Relaxed structures from a DFT study of Cu on Ga's site at the Ga core of the Frank partial of vacancy type in GaAs (F-43m)

They can include metastable forms and reference structures, such as a clean host or a free molecule. Learned potentials proposed many of the starting structures, and made any amorphous part.

The defect in the dipole's cell (As308CuGa307, charge +2), relaxed in r2SCAN:
616
Lattice="21.3215 -21.2769 -1.8854 20.0624 21.2769 1.9412 0 0 16.0337" pbc="T T T"
Ga 26.29 -11.039 0.027
As 26.295 -8.574 0.034
Ga 28.538 -7.573 0.004
As 33.058 -7.424 0.033
Ga 7.864 -6.651 0.045
As 28.478 -5.127 0.023
Ga 24.005 -4.557 0.043
As 7.914 -4.182 0.032
Ga 30.518 -3.754 0.034
Ga 10.276 -3.627 -0.03
Ga 3.355 -2.966 0.03
As 24.133 -2.125 0.04
Ga 26.405 -1.237 0.024
As 3.502 -0.481 0.043
As 37.727 -0.363 0.049
As 19.113 -18.352 0.093
Ga 21.499 -17.591 0.094
As 21.587 -15.127 0.074
Ga 23.944 -14.346 0.06
Ga 16.947 -14.121 0.079
As 23.971 -11.881 0.052
As 16.997 -11.653 0.074
Ga 19.346 -10.965 0.068
Ga 12.432 -10.42 0.08
As 19.373 -8.513 0.066
As 12.443 -7.962 0.092
Ga 21.698 -7.769 0.055
Ga 14.814 -7.402 0.063
Ga 35.275 -6.248 0.051
As 21.702 -5.322 0.056
As 14.843 -4.968 0.064
Ga 17.191 -4.337 0.07
As 35.28 -3.727 0.05
Ga 37.646 -2.856 0.055
As 17.245 -1.916 0.092
Cu 29.106 -1.587 0.053
Ga 19.564 -1.181 0.07
Ga 12.701 -0.603 0.095
Ga 14.957 2.117 0.218
As 12.603 1.73 0.866
Ga 9.469 7.571 1.786
As 7.361 6.18 1.938
As 14.092 7.662 1.924
As 9.531 10.035 1.875
Ga 11.677 11.351 1.913
Ga 27.458 -14.296 2.033
As 27.471 -11.791 2.04
Ga 29.677 -10.619 2.008
As 29.744 -8.143 2.028
Ga 25.138 -7.793 2.043
Ga 31.85 -6.743 2.02
As 31.851 -4.171 2.028
As 4.507 -3.846 2.032
Ga 6.894 -3.176 2.035
Ga 34.071 -2.892 2.043
Ga 23.009 -1.263 2.044
As 7.176 -0.662 2.024
As 34.088 -0.297 2.043
Ga 4.816 0.308 2.021
Ga 31.86 0.943 1.972
As 23.001 1.165 2.042
Ga 25.315 1.931 2.025
As 4.972 2.81 2.01
As 32.157 3.436 2.015
Ga 7.377 3.599 2.017
Ga 34.541 4.004 2.024
As 25.314 4.341 2.021
As 18.54 4.518 2.045
Ga 27.671 4.887 2.012
Ga 20.831 5.295 2.026
As 34.65 6.495 2.016
As 27.731 7.33 2.001
As 20.848 7.733 1.993
Ga 30.11 7.844 2.009
Ga 23.164 8.47 1.995
Ga 16.34 8.584 1.963
As 30.123 10.305 2.001
As 23.189 10.913 1.982
As 16.308 11.025 1.95
Ga 25.53 11.59 1.988
Ga 18.616 11.861 1.964
As 25.563 14.038 1.978
As 18.639 14.316 1.955
Ga 20.979 15.096 1.966
As 21.047 17.555 1.959
As 22.685 -18.417 2.103
Ga 17.944 -17.504 2.095
As 25.12 -15.156 2.068
As 18.064 -15.026 2.083
Ga 20.425 -14.293 2.079
As 20.475 -11.83 2.071
As 13.544 -11.353 2.074
Ga 22.811 -11.063 2.058
Ga 15.9 -10.732 2.077
As 22.83 -8.607 2.057
As 15.918 -8.279 2.078
As 8.958 -7.578 2.056
Ga 18.268 -7.635 2.071
Ga 11.309 -6.973 2.066
As 25.12 -5.348 2.052
As 18.289 -5.196 2.075
As 11.324 -4.488 2.072
Ga 20.606 -4.464 2.063
Ga 27.363 -4.415 2.063
Ga 13.733 -4.122 2.07
As 20.695 -2.028 2.061
As 27.71 -2.01 2.073
As 13.705 -1.726 2.077
Ga 16.082 -1.079 2.083
Ga 38.963 0.445 2.053
As 16.258 1.314 2.095
Ga 18.528 2.087 2.062
Ga 13.993 5.267 2.128
As 11.569 4.748 2.537
As 12.747 1.497 3.386
As 10.85 6.887 3.662
Ga 12.895 8.288 3.905
As 12.888 10.725 3.921
As 15.147 14.252 3.941
As 17.506 17.592 3.948
As 19.978 20.867 3.95
Ga 26.272 -11.053 4.047
As 12.445 -7.949 4.047
Ga 28.506 -7.594 4.038
As 33.056 -7.428 4.023
As 28.499 -5.199 4.048
As 35.279 -3.732 4.043
Ga 3.356 -2.97 4.029
Ga 29.515 -1.693 3.97
As 3.508 -0.487 4.001
Ga 1.17 0.386 3.997
As 30.544 0.483 4.019
Ga 35.377 0.507 4.039
As 26.406 1.136 4.046
Ga 21.87 2.006 4.047
Ga 15.042 2.113 4.029
As 8.556 2.606 4.045
As 35.625 3.035 4.034
Ga 3.752 3.642 3.996
As 21.921 4.441 4.036
Ga 31.133 4.448 4.031
Ga 24.232 5.178 4.038
Ga 17.435 5.344 4.047
As 31.212 6.914 4.017
Ga 33.578 7.461 4.021
As 24.275 7.609 4
As 17.44 7.777 3.987
Ga 26.619 8.254 3.984
Ga 19.739 8.58 3.998
As 26.644 10.691 3.985
As 19.75 11.027 3.975
Ga 29.018 11.237 4.001
Ga 15.133 11.776 3.951
Ga 22.077 11.788 3.983
As 22.121 14.244 3.973
Ga 24.475 14.958 3.983
Ga 17.469 15.125 3.956
Ga 19.876 18.391 3.957
As 19.113 -18.355 4.103
Ga 21.499 -17.596 4.107
As 21.583 -15.132 4.086
Ga 23.938 -14.355 4.076
Ga 16.947 -14.122 4.085
As 23.959 -11.89 4.065
As 16.999 -11.655 4.078
Ga 19.347 -10.966 4.075
Ga 12.439 -10.406 4.062
As 26.277 -8.594 4.051
As 19.375 -8.514 4.074
Ga 21.699 -7.771 4.064
Ga 14.813 -7.381 4.087
Ga 7.857 -6.647 4.06
Ga 35.274 -6.253 4.051
As 21.7 -5.325 4.067
As 14.835 -4.943 4.097
Ga 24 -4.557 4.059
Ga 17.188 -4.332 4.08
As 7.9 -4.175 4.064
Ga 30.543 -3.865 4.066
Ga 37.643 -2.855 4.061
As 24.095 -2.125 4.061
As 17.246 -1.912 4.068
Ga 19.564 -1.175 4.055
Ga 26.359 -1.245 4.057
Ga 12.706 -0.79 4.135
As 37.723 -0.362 4.055
Ga 8.248 0.103 4.148
As 19.567 1.256 4.092
As 28.74 4.101 4.051
As 15.171 4.508 4.089
Ga 10.267 -3.651 4.178
Ga 11.027 3.09 4.251
As 10.353 -1.233 4.815
Ga 28.627 1.806 4.797
Ga 9.554 7.326 5.782
As 9.595 9.884 5.827
As 7.348 6.141 5.9
As 13.993 7.532 5.939
Ga 11.672 11.336 5.912
Ga 27.493 -14.322 6.048
As 27.488 -11.815 6.038
Ga 29.713 -10.676 5.957
As 29.775 -8.197 6.008
Ga 31.885 -6.778 6.04
As 4.47 -3.863 6.042
As 34.137 -0.343 6.047
Ga 4.669 0.329 6.03
Ga 31.936 0.848 6.027
Ga 25.231 1.9 6.039
As 4.955 2.812 6
As 32.159 3.391 6.028
Ga 7.376 3.591 6.016
Ga 34.532 4.004 6.035
As 25.346 4.33 6.029
Ga 27.679 5.046 6.031
Ga 20.815 5.284 6.041
As 34.651 6.494 6.028
As 27.714 7.444 6.014
As 20.86 7.725 5.999
Ga 30.114 7.864 6.015
Ga 16.252 8.517 5.98
Ga 23.174 8.47 6.002
As 30.132 10.321 6.008
As 23.19 10.911 5.989
As 16.282 10.979 5.961
Ga 25.536 11.57 5.996
Ga 18.593 11.838 5.975
As 25.562 14.024 5.99
As 18.628 14.299 5.963
Ga 20.971 15.087 5.972
As 21.046 17.549 5.962
As 22.697 -18.417 6.115
Ga 17.942 -17.503 6.102
As 25.138 -15.159 6.076
As 18.062 -15.023 6.092
Ga 20.422 -14.292 6.088
As 20.475 -11.827 6.08
As 13.534 -11.33 6.08
Ga 22.81 -11.058 6.069
Ga 15.899 -10.745 6.082
As 22.834 -8.6 6.068
As 15.919 -8.298 6.08
Ga 25.142 -7.777 6.055
As 8.972 -7.586 6.062
Ga 18.266 -7.641 6.079
Ga 11.358 -7.103 6.079
As 25.144 -5.328 6.058
As 18.283 -5.204 6.082
As 11.408 -4.674 6.085
Ga 20.599 -4.471 6.07
Ga 27.4 -4.39 6.051
As 31.89 -4.262 6.053
Ga 13.743 -4.016 6.102
Ga 6.835 -3.177 6.065
Ga 34.081 -2.946 6.054
As 20.653 -2.036 6.071
As 27.74 -1.966 6.054
As 13.856 -1.571 6.141
Ga 22.966 -1.269 6.059
Ga 16.205 -1.036 6.088
As 6.927 -0.646 6.084
Ga 38.971 0.441 6.06
As 22.948 1.158 6.053
As 16.057 1.368 6.136
Ga 18.392 2.103 6.081
As 18.511 4.53 6.071
Ga 13.897 5.081 6.075
As 12.109 3.437 6.384
As 10.383 -1.197 7.345
Ga 28.623 1.81 7.272
As 10.704 6.868 7.841
Ga 12.823 8.215 7.93
As 12.864 10.683 7.926
As 15.137 14.245 7.947
Ga 26.286 -11.054 8.045
Ga 28.533 -7.626 8.024
As 33.069 -7.45 8.049
As 28.507 -5.219 8.04
As 7.914 -4.182 8.049
Ga 10.276 -3.627 7.986
Ga 3.355 -2.967 8.047
Ga 26.36 -1.239 8.039
Ga 8.335 0.199 7.964
Ga 1.168 0.387 8.035
As 30.542 0.477 8.033
As 26.406 1.142 8.036
As 8.588 2.816 8.044
As 35.624 3.032 8.039
Ga 3.772 3.641 8.005
As 28.741 4.105 8.017
As 21.926 4.441 8.042
Ga 31.134 4.457 8.018
Ga 24.234 5.18 8.017
As 31.212 6.92 8.019
Ga 33.576 7.477 8.026
As 24.273 7.61 8.014
As 17.448 7.777 7.983
Ga 26.616 8.258 8.037
Ga 19.744 8.577 7.992
As 26.64 10.692 8.014
As 19.749 11.023 7.981
Ga 29.014 11.233 8.011
Ga 15.109 11.761 7.954
Ga 22.075 11.783 7.99
As 22.111 14.236 7.981
Ga 24.461 14.944 7.989
Ga 17.463 15.122 7.961
As 17.507 17.592 7.954
Ga 19.882 18.393 7.964
As 20.003 20.87 7.957
As 19.113 -18.354 8.108
Ga 21.498 -17.592 8.11
As 21.585 -15.129 8.091
Ga 23.941 -14.351 8.077
Ga 16.949 -14.118 8.095
As 23.968 -11.888 8.068
As 16.999 -11.651 8.09
Ga 19.347 -10.964 8.084
Ga 12.433 -10.419 8.096
As 26.288 -8.596 8.051
As 19.374 -8.513 8.083
As 12.442 -7.961 8.108
Ga 21.698 -7.769 8.071
Ga 14.813 -7.402 8.079
Ga 7.864 -6.652 8.061
Ga 35.277 -6.261 8.067
As 21.702 -5.323 8.073
As 14.84 -4.968 8.081
Ga 24.004 -4.555 8.059
Ga 17.188 -4.337 8.087
Ga 30.548 -3.883 8.053
As 35.285 -3.739 8.066
Ga 37.646 -2.858 8.071
As 24.094 -2.121 8.057
As 17.239 -1.916 8.108
Ga 29.521 -1.706 8.058
Ga 19.555 -1.18 8.086
Ga 12.702 -0.602 8.112
As 3.503 -0.482 8.059
As 37.72 -0.364 8.064
Ga 35.372 0.503 8.059
As 19.571 1.251 8.056
Ga 21.871 2.007 8.058
As 15.112 4.525 8.12
Ga 17.391 5.347 8.08
Ga 14.957 2.118 8.236
Ga 10.725 4.356 8.158
As 12.603 1.731 8.885
Ga 9.47 7.564 9.804
As 14.085 7.671 9.94
As 9.533 10.023 9.892
Ga 11.679 11.336 9.929
Ga 29.684 -10.632 10.03
As 29.762 -8.169 10.045
Ga 27.402 -4.395 10.038
As 4.506 -3.846 10.049
As 27.721 -1.967 10.043
As 7.176 -0.662 10.04
Ga 4.816 0.307 10.038
Ga 31.887 0.968 10.04
As 4.972 2.808 10.027
As 32.162 3.454 10.04
Ga 7.377 3.598 10.034
Ga 34.547 4.013 10.04
As 25.308 4.347 10.042
Ga 27.66 4.901 10.047
Ga 20.831 5.295 10.045
As 7.361 6.175 9.955
As 34.653 6.502 10.031
As 27.729 7.339 10.026
As 20.848 7.733 10.011
Ga 30.111 7.843 10.027
Ga 23.164 8.47 10.014
Ga 16.337 8.586 9.979
As 30.124 10.304 10.018
As 23.188 10.913 10
As 16.303 11.027 9.966
Ga 25.531 11.587 10.01
Ga 18.612 11.861 9.98
As 25.563 14.036 9.997
As 18.634 14.315 9.971
Ga 20.976 15.095 9.982
As 21.046 17.554 9.975
As 22.685 -18.418 10.119
Ga 17.946 -17.503 10.111
As 25.12 -15.159 10.084
As 18.065 -15.025 10.099
Ga 20.427 -14.292 10.096
Ga 27.459 -14.301 10.05
As 20.477 -11.828 10.087
As 27.474 -11.798 10.057
As 13.543 -11.354 10.09
Ga 22.814 -11.06 10.074
Ga 15.9 -10.734 10.093
As 22.836 -8.602 10.072
As 15.916 -8.281 10.094
Ga 25.145 -7.781 10.055
As 8.957 -7.58 10.073
Ga 18.267 -7.637 10.087
Ga 11.309 -6.974 10.083
Ga 31.888 -6.782 10.056
As 25.145 -5.331 10.059
As 18.286 -5.198 10.091
As 11.323 -4.489 10.089
Ga 20.603 -4.465 10.076
As 31.893 -4.27 10.05
Ga 13.733 -4.123 10.087
Ga 6.894 -3.176 10.051
Ga 34.067 -2.932 10.062
As 20.68 -2.029 10.079
As 13.703 -1.726 10.095
Ga 22.987 -1.258 10.061
Ga 16.081 -1.08 10.102
As 34.083 -0.314 10.054
Ga 38.963 0.444 10.065
As 22.996 1.17 10.064
As 16.258 1.314 10.113
Ga 25.31 1.938 10.055
Ga 18.528 2.087 10.082
As 18.54 4.518 10.063
Ga 13.991 5.273 10.143
As 11.569 4.748 10.553
As 12.747 1.496 11.405
As 10.849 6.886 11.682
Ga 12.891 8.291 11.927
As 12.882 10.728 11.949
Ga 28.505 -7.595 12.031
As 28.497 -5.201 12.046
Ga 30.546 -3.872 12.034
Ga 3.356 -2.969 12.045
As 3.508 -0.486 12.017
Ga 1.169 0.386 12.012
Ga 35.384 0.508 12.046
Ga 15.041 2.115 12.046
As 35.627 3.037 12.048
Ga 3.752 3.64 12.012
As 31.212 6.911 12.037
Ga 33.579 7.459 12.039
As 24.276 7.61 12.02
As 17.438 7.778 12.004
Ga 26.623 8.245 12.017
Ga 19.737 8.581 12.015
As 26.645 10.685 12.009
As 19.748 11.028 11.992
Ga 29.019 11.235 12.018
Ga 15.129 11.774 11.97
Ga 22.076 11.788 12
As 15.144 14.25 11.964
As 22.12 14.244 11.989
Ga 24.473 14.958 12
Ga 17.466 15.123 11.974
As 17.505 17.59 11.966
Ga 19.875 18.39 11.974
As 19.978 20.866 11.964
As 19.114 -18.354 12.119
Ga 21.5 -17.596 12.124
As 21.583 -15.132 12.104
Ga 23.938 -14.356 12.092
Ga 16.947 -14.126 12.101
As 23.959 -11.891 12.082
As 16.998 -11.658 12.095
Ga 26.272 -11.054 12.059
Ga 19.347 -10.967 12.092
Ga 12.438 -10.411 12.08
As 26.276 -8.595 12.062
As 19.373 -8.516 12.09
As 12.444 -7.952 12.065
Ga 21.698 -7.771 12.077
Ga 14.812 -7.385 12.104
As 33.057 -7.431 12.08
Ga 7.857 -6.647 12.077
Ga 35.274 -6.255 12.079
As 21.699 -5.326 12.078
As 14.833 -4.945 12.114
Ga 23.999 -4.557 12.058
Ga 17.187 -4.335 12.097
As 7.899 -4.175 12.081
As 35.28 -3.734 12.071
Ga 37.644 -2.857 12.08
As 24.092 -2.125 12.062
As 17.245 -1.913 12.088
Ga 29.519 -1.701 12.086
Ga 19.564 -1.176 12.078
Ga 26.358 -1.249 12.062
As 37.726 -0.363 12.067
As 30.565 0.466 12.053
As 26.419 1.135 12.066
As 19.567 1.255 12.112
Ga 21.871 2.005 12.071
As 8.556 2.606 12.063
As 28.745 4.079 12.07
As 21.92 4.441 12.057
Ga 31.136 4.445 12.064
As 15.168 4.511 12.105
Ga 24.231 5.179 12.061
Ga 17.434 5.345 12.064
Ga 10.267 -3.652 12.195
Ga 12.706 -0.791 12.154
Ga 8.248 0.103 12.165
Ga 11.026 3.09 12.267
As 10.353 -1.233 12.832
Ga 28.648 1.783 12.835
Ga 9.554 7.327 13.807
As 7.348 6.141 13.919
As 9.595 9.883 13.854
Ga 29.707 -10.664 13.977
As 29.759 -8.173 14.023
Ga 27.361 -4.403 14.024
As 27.735 -2.001 14.018
Ga 4.669 0.329 14.048
As 4.955 2.812 14.017
Ga 7.376 3.592 14.035
As 25.348 4.325 14.048
As 34.649 6.488 14.045
As 27.72 7.408 14.042
As 13.992 7.533 13.959
As 20.859 7.726 14.016
Ga 30.114 7.859 14.034
Ga 16.251 8.517 13.998
Ga 23.173 8.471 14.021
As 30.129 10.317 14.025
As 23.19 10.911 14.006
As 16.281 10.979 13.98
Ga 11.673 11.334 13.954
Ga 25.535 11.571 14.014
Ga 18.592 11.839 13.992
As 25.562 14.025 14.007
As 18.627 14.3 13.981
Ga 20.97 15.088 13.989
As 21.045 17.549 13.979
As 22.697 -18.416 14.132
Ga 17.943 -17.503 14.12
As 25.138 -15.157 14.093
As 18.061 -15.024 14.109
Ga 20.422 -14.292 14.105
Ga 27.493 -14.318 14.065
As 20.473 -11.829 14.097
As 27.486 -11.808 14.054
As 13.532 -11.335 14.098
Ga 22.808 -11.061 14.085
Ga 15.898 -10.748 14.099
As 22.829 -8.604 14.083
As 15.918 -8.3 14.097
Ga 25.136 -7.787 14.065
As 8.971 -7.586 14.079
Ga 18.266 -7.642 14.095
Ga 11.358 -7.104 14.097
Ga 31.852 -6.742 14.076
As 25.12 -5.341 14.066
As 18.285 -5.205 14.098
As 11.408 -4.675 14.103
Ga 20.602 -4.472 14.085
As 31.853 -4.171 14.077
Ga 13.744 -4.018 14.12
As 4.47 -3.861 14.059
Ga 6.835 -3.176 14.082
Ga 34.088 -2.913 14.073
As 20.666 -2.037 14.09
Ga 22.986 -1.275 14.077
Ga 16.206 -1.037 14.107
As 6.927 -0.646 14.101
As 34.162 -0.33 14.058
Ga 38.972 0.443 14.076
Ga 31.944 0.82 14.077
As 22.958 1.153 14.071
Ga 25.244 1.895 14.056
Ga 18.392 2.102 14.098
As 32.159 3.375 14.055
Ga 34.531 3.996 14.053
As 18.51 4.529 14.088
Ga 27.696 4.997 14.068
Ga 13.896 5.082 14.092
Ga 20.814 5.284 14.06
As 13.856 -1.573 14.16
As 16.056 1.368 14.152
As 12.106 3.44 14.401
Ga 28.72 1.679 15.319
As 10.383 -1.198 15.362
As 10.704 6.866 15.862
Ga 8.335 0.199 15.982
As 30.606 0.204 16.037
As 26.43 1.14 16.044
Ga 3.772 3.642 16.022
As 28.763 4.019 16.045
Ga 31.14 4.452 16.038
Ga 24.236 5.176 16.034
As 31.208 6.915 16.037
Ga 33.574 7.47 16.044
As 24.274 7.608 16.03
As 17.448 7.776 15.999
Ga 12.825 8.21 15.956
Ga 26.619 8.251 16.05
Ga 19.744 8.578 16.009
As 12.87 10.677 15.956
As 26.641 10.687 16.029
As 19.75 11.024 15.998
Ga 29.013 11.233 16.029
Ga 15.111 11.761 15.976
Ga 22.075 11.784 16.007
As 15.14 14.246 15.971
As 22.112 14.237 15.997
Ga 24.461 14.947 16.004
Ga 17.465 15.123 15.981
As 17.508 17.592 15.973
Ga 19.882 18.394 15.982
As 20.003 20.87 15.973
Ga 1.167 0.388 16.053
Ga 35.383 0.505 16.08
As 19.572 1.25 16.071
Ga 21.874 2.003 16.072
As 8.587 2.816 16.062
As 35.627 3.032 16.058
As 21.927 4.439 16.059
As 15.111 4.523 16.136
Ga 17.39 5.347 16.097
Ga 10.724 4.356 16.177
